First-principles data

monoclinic In₆SSe₅ (Cm); SevenNet-l3i5+D3(BJ) (machine-learned potential); volume: 26 Å³ per atom